When boron at the silicon position adjacent to fluorine at the oxygen position in low quartz (O₂Si) is calculated with r2SCAN, the energy of the lowest-lying structure found with net charge 0 and pair distance 3.53 Å, referenced to the closest pair is 2.21 eV and the energy of the lowest-lying structure found with net charge 0 and pair distance 3.62 Å, referenced to the closest pair is 2.43 eV.

We ran r2SCAN on germanium at the aluminum position adjacent to zirconium at the aluminum position in w-AlN and found that its energy of the lowest-lying structure found with net charge +2 and pair distance 4.37 Å, referenced to the closest pair is -0.20 eV.